CdSe (space group #216), (111) slab, 21.2 Å slab with stepped termination, surface cell a = 8.67 Å, b = 8.67 Å, γ = 60°, one of its two surfaces, Se site at depth 1.05 Å from the outermost atom; DFT-r2SCAN (remark: may depend on the slab's thickness); Bader charge: -0.83 e; shortest Se-Cd interatomic distance: 2.614 Å
FeAl (space group #221), (111) slab, Fe atom 1.02 Å beneath the outermost atom of a slab with a stepped cut, thickness 16.4 Å, in-plane cell 4.02 Å × 6.96 Å; DFT-r2SCAN (remark: a lower, probably false magnetic state was set aside); Bader charge: -2.08 e; shortest Fe-Al interatomic distance: 2.344 Å
TiAl₃ (space group #139), (101) slab, D022 structure, 17.4 Å slab, with a stepped cut in a cell of 5.06 × 7.40 Å at 73°, for the outermost Al atom; DFT-r2SCAN (remark: r2SCAN probably overstates the clean faces' magnetism); Bader charge: -0.34 e; minimum Al-Al distance: 2.61 Å; local magnetic moment: 0.01 μB